Simulation summary

* NiCo4TiHf4CaSb6 (#156): DFT-r2SCAN heat of formation -0.73 eV per atom
* Cu2MgHfO4 (C2/m): r2SCAN+U average volume per atom 12.5 Å3/atom
* Mg5SiSb2 (#166): DFT-HSE06 calculated smallest direct band-gap energy E_g,dir 1.87 eV
* CuGeAsTe (#14): DFT-r2SCAN D_calc 5.56 g/cm3, energy relative to the most stable decomposition products 54 meV atom⁻¹, atomization energy per atom 3.28 eV per atom, electronic density of states at the Fermi level N(E_F) 0.15 per eV per atom
* SnLa3O (#221): r2SCAN+rVV10 magnetic moment 0.00 μB/atom
* MgAl2Te4 (R-3m): DFT-HSE06 calculated band gap 1.43 eV
* Zn2HgSe3 (#119): r2SCAN+rVV10 D_calc 6.43 g/cm3, energy relative to the most stable decomposition products 22 meV atom⁻¹, atomization energy per atom 2.65 eV per atom
* Ga3MgON3 (#186), temperature: 300: Boltzmann equation in PET-MAD, on a structure that the potential relaxed and DFT didn't mean lattice thermal conductivity κ_L at 300 K (BTE, machine learning potential) 39.03 W m-1 K-1, phonon thermal conductivity in the direction of highest conductivity at 300 K from Boltzmann transport calculations with an ML potential 52.13 W m-1 K-1, phonon thermal conductivity κ_ph in the direction where it is lowest, from the Boltzmann equation with an ML potential at 300 K 32.49 W m-1 K-1, lattice thermal conductivity anisotropy ratio κ_max/κ_min at 300 K (BTE, machine-learned potential) 1.60, average isotopically pure lattice thermal conductivity at 300 K (BTE, machine-learning potential) 40.60 W m-1 K-1, average phonon linewidth-to-frequency ratio at 300 K from the Boltzmann transport equation with a machine-learned interatomic potential 0.65 %